First-principles data

amorphous Ga2O3, O atom (bonded to 2 Ga; to 3 Ga without the defect; 2.88 Å from the defect) at an O vacancy holding one H (charge -1; as H on metal; the missing O was bonded to 3 Ga; nearest metals Ga at 1.5 Å, Ga at 1.8 Å, Ga at 2.2 Å, Ga at 3.3 Å and Ga at 3.4 Å) / r2SCAN (remark: not checked against measurements; a learned potential made the glass; metals trap two of the electrons; without the cell's charged background, about 0.2 eV higher per unit of positive charge; with the core hole its sign may differ) / initial-state oxygen 1s core-electron binding energy minus its mean value in the film without defects -0.54 eV / O 1s BE shift (initial state only, same atom, defective minus pristine) -0.41 eV
reaction NiCp(NO)* → Ni(cyclo[CCHCHCHCH])(NO)* + H* on Si-terminated NiSi2(111) precovered with 7.8 Cl per nm², surface cell area 1.15 nm² / r2SCAN+rVV10//rev-vdW-DF2 (remark: the same calculation in rev-vdW-DF2 missed its lab check on clean surfaces' barriers; the surface itself rearranges; the layer rearranges into a higher form than its reference, and a lower one may exist; any barrier to entering the layer is left out) / energy of the activated complex relative to the reactant in the gas phase 1.98 eV
SiH2I on the Si-precovered (14.5 atoms nm⁻²), Si-terminated tetragonal WSi2(112) surface, surface cell area 1.24 nm² / rev-vdW-DF2 (remark: an adsorbed state may be short-lived; the search may have missed a lower arrangement of the layer) / sum of net atomic Bader charges over the adsorbate -0.07 e / ΔWF on adsorption -0.04 eV / highest harmonic wavenumber of the adsorbate 2138 cm-1
gaseous Hf(NHtBu)(OMe)3, name: (tert-butylamido)trimethoxohafnium / binary-encounter-Bethe (BEB) theory on Hartree-Fock orbitals with an ωB97M-V threshold (remark: not checked against measurements) / Maxwellian electron-impact ionization rate coefficient at Te = 2 eV 6.3e-16 m³/s / Maxwellian electron-impact ionization rate coefficient at Te = 3 eV 4.9e-15 m³/s / Maxwellian electron-impact ionization rate coefficient at Te = 5 eV 3.3e-14 m³/s / Maxwellian electron-impact ionization rate coefficient at Te = 10 eV 1.8e-13 m³/s
aqueous-phase attack of the H2PO4⁻ ion that cleaves the Si–N bond of Si(NH2)(OH)2-NHSiH3 (a cluster representing silicon nitride), 1 M etchant, 3 more waters treated explicitly, associative channel / r2SCAN-D4/SMD//B3LYP-D4 (remark: this method missed its lab check) / ΔGPC relative to isolated reactants (T = 25 °C) -34.2 kJ mol⁻¹
a-InGaZnO (In:Ga:Zn = 3:2:1), O atom (bonded to 2 In and 1 Ga; 3.56 Å from the defect) at interstitial H (charge -1; as a hydroxyl; nearest metals In at 2.6 Å, In at 2.6 Å, Ga at 2.7 Å, In at 2.7 Å and Ga at 3.0 Å) / r2SCAN (remark: not checked against measurements; a learned potential made the glass; it may ionize in a larger cell; metals trap two of the electrons, and in HSE06 such forms are almost never as stable as charge +1; without the cell's charged background, about 0.2 eV higher per unit of positive charge; with the core hole its sign may differ) / initial-state oxygen 1s core-electron binding energy minus its mean value in the film without defects -0.08 eV / O 1s BE shift (initial state only, same atom, defective minus pristine) 0.03 eV
clean rutile GeO2 (110) surface, ordered monolayer of the sulfonic acid C10H5F17O3S (R-SO3H → RSO3* + H*, R = 1H,1H,2H,2H-perfluorodecyl, H* on a surface anion), grafting density 2.8 molecules/nm², 1 per simulation cell / r2SCAN+rVV10 on rev-vdW-DF2 geometries (remark: not checked against measurements; sensitive to the slab's thickness) / average reaction energy per adsorbate (uncoated surface and gas as reference, negative = favourable) -3.55 eV
amorphous In-Ga oxide (In:Ga = 1:5), O atom (bonded to 3 Ga at 1.82 to 1.90 Å) (the higher in coupling of 2 such), defect-free, quenched sample 4 / r2SCAN with semicore states (remark: such values missed their lab check; a learned potential made the glass) / ¹⁷O NMR quadrupolar coupling parameter C_Q 5.04 MHz
polar orthorhombic (Pca21) HfO2 with Ho on 18.8% of the cation sites and compensating vacancies on 4.69% of the O sites, fully relaxed, single Hf26Ho6O61 SQS / r2SCAN (remark: not checked against measurements; the polar phase is strongly distorted) / Hill average of the bulk modulus, KH 207 GPa / Hill average of the shear modulus, μH 90 GPa
gaseous AlH2(NHtBu), name: (tert-butylamido)dihydridoaluminium / G0W0@ωB97X-D3(BJ)//ωB97X-D3(BJ) (remark: not checked against measurements) / binding energy of the occupied level numbered 8 from the HOMO, degenerate sets counted once 14.0 eV / binding energy of the occupied level numbered 9 from the HOMO, degenerate sets counted once 14.7 eV / binding energy of the occupied level numbered 10 from the HOMO, degenerate sets counted once 15.3 eV / binding energy of the occupied level numbered 11 from the HOMO, degenerate sets counted once 15.7 eV / binding energy of the occupied level numbered 12 from the HOMO, degenerate sets counted once 16.2 eV / binding energy of the occupied level numbered 13 from the HOMO, degenerate sets counted once 18.5 eV
amorphous In-Ga-Zn oxide (In:Ga:Zn = 5:1:6), In atom (bonded to 6 O; 3.63 Å from the defect) at an O vacancy holding two H (charge 0; as two H on metals; the missing O was bonded to 1 In and 2 Zn; nearest metals Zn at 1.9 Å, In at 2.1 Å, Zn at 2.1 Å, Zn at 2.8 Å and Zn at 3.0 Å) / LAK on r2SCAN geometries (remark: such values missed their lab check, which had only other elements; a learned potential made the glass; includes a lasting rearrangement of the glass) / quadrupole coupling constant C_Q of ¹¹⁵In -101 MHz
grain-boundary Pd in fcc Ir, S11 (113)[1-10] symmetric tilt boundary, 1 solute atom per 0.86 nm² / r2SCAN (remark: this method missed its lab check) / E_seg at the most favorable segregation site, relative to a substitutional site in bulk Ir (negative if bound) -0.23 eV
Sc- and H-doped o-ZrO2 (Pca2₁), Sc on 3.12% of cation sites and H on 1.56% of anion sites, fully relaxed (zero stress), one Zr31ScO63H SQS realization, single ferroelectric domain, Voigt axes 1 ∥ long lattice vector and 3 ∥ P counted from fluorite / LDA (remark: not checked against measurements) / d33 -3.3 pm/V / d31 -0.6 pm/V / d32 -2.9 pm/V / d15 -2.0 pm/V / d24 8.7 pm/V / thin-film piezoelectric coefficient d33,f along c, substrate-clamped -4.53 pm/V
amorphous oxide of Ga and Zn in the atomic ratio 1:1, metal atom (of those within 4 Å) whose 1s level changes most at interstitial H (charge +1) / LAK ΔSCF on r2SCAN geometries (remark: not checked against measurements; a learned potential made the glass; some sites include a lasting rearrangement of the glass) / 1-standard-deviation spread of the Ga 2p XPS chemical shift over the 18 sites at which that atom is gallium 0.30 eV / 1-standard-deviation spread of the Zn 2p XPS chemical shift over the 14 sites at which that atom is zinc 0.38 eV
amorphous oxide of In and Zn in the atomic ratio 1:5, O atom (bonded to 1 In and 3 Zn; 2.85 Å from the defect) at an O vacancy holding two H (charge 0; as two H on metals; the missing O was bonded to 2 In and 2 Zn; nearest metals Zn at 2.1 Å, Zn at 2.1 Å, In at 2.2 Å, In at 2.8 Å and Zn at 3.2 Å) / LAK on r2SCAN geometries (remark: such values missed their lab check; a learned potential made the glass) / ¹⁷O NMR quadrupolar coupling parameter C_Q -1.98 MHz
magnesium aluminum oxide spinel, silicon replacing aluminum / r2SCAN / net atomic charge of Si from Bader analysis, defect charge state +1 3.32 e